| Formula | Space group | System | Method | Remark | Result |
|---|---|---|---|---|---|
| GdScO3 (gadolinium scandate) | Pnma, no. 62 | -3% strain along [001], no Poisson relaxation | PBEsol | doubtful | energy relative to the unstrained cell 10.19 meV/atom |
| La2SeSCl2 | Pmn2_1, no. 31 | - | LDA | doubtful: it includes the strain energy of another functional's geometry | energy of mixing from LaSeCl and LaSCl in the Pnma structure 5.115 meV/atom |
| Si7C | Amm2 | - | r²SCAN | - | density of states within about 0.2 eV of the Fermi level 0.061 states/eV per atom |
| NbRhPb | F-43m | - | HSE06 | - | volume 20.0 Å³/atom |
| SrAlGaS4 | I222 | - | mBJ | doubtful | hole mass (harmonic mean over directions) 1.071 m_e |
| MgCdSe2 | P-4m2 | -1.5% biaxial strain in the (100) plane | HISS | - | calculated smallest direct gap 2.720 eV |
| ZrNbMoN3 | P-3m1, no. 164 | - | PBEsol | - | density of states within about 0.4 eV of the Fermi level 0.402 states/eV per atom; shear modulus (Hill average) 160.5 GPa; Young's modulus (Hill average) 411.9 GPa; elastic constant C11 549.9 GPa; elastic constant C12 208.3 GPa; elastic constant C13 188.1 GPa |
| Pb2MgSnTe4 | R3m, no. 160 | under biaxial strain of +2% in the (11-20) plane | r²SCAN | - | lowest optical phonon at the zone centre (negative if imaginary) 29.59 cm⁻¹ |